Computed values

Formula, Space group, Functional, Remark, Formation energy [eV/atom], experiment
In4Ga4SSe7, Pm, LDA, doubtful: it includes the strain energy of another functional's geometry, -0.5, -
TaAsO5, P4/nmm, r²SCAN, doubtful: it includes the strain energy of another functional's geometry, -2.2, -
Cd8S4Se3Te, Pm, PBE, -, -0.6, -
CrN, P-6m2, PET-OMat-S (machine-learned potential), -, -0.6, "CrN (Fm-3m): formation enthalpy -121 kJ/mol, or -0.627 eV/atom (298 K)"
Ti3CrN4, C2/m, PBEsol, -, -1.6, -
La4MnFeCo2Si4, I-42m, PET-OMat-S (machine-learned potential), -, -0.6, -
Zn6Te2S3Se, Pmm2, LDA, -, -0.7, -
α-MoSi2, I4/mmm, r²SCAN, doubtful: it includes the strain energy of another functional's geometry, -0.5, formation enthalpy -130 kJ/mol
TaAsBr, R3m, PET-OMat-S (machine-learned potential), doubtful: it includes the strain energy of another functional's geometry, -0.4, -
Cd3SSeTe, Imm2, PBE, -, -0.5, -
Al2Ga2P3As, Amm2, PBE, -, -0.5, -
rock-salt LiCl, Fm-3m, PBE+D3(BJ), -, -2.1, formation enthalpy -94 kcal/mol